- the Σ3 (110)/(114)[1-10] asymmetric tilt grain boundary in diamond-cubic C: DFT (PBEsol) (remark: from thin grains and few k-points, so it can be tenths of an eV off; the two grains' band edges are offset, which narrows the gap; may depend on the cell's size) highest filled level measured from the bulk valence band maximum -0.02 eV, lowest empty level relative to the bulk CBM -2.34 eV
- Σ19 (331)[1-10] symmetric tilt grain boundary in rock-salt MgO: DFT (PBEsol) (remark: from thin grains and few k-points, so it can be tenths of an eV off) highest filled level measured from the bulk valence band maximum 0.03 eV, lowest empty level relative to the bulk CBM -1.42 eV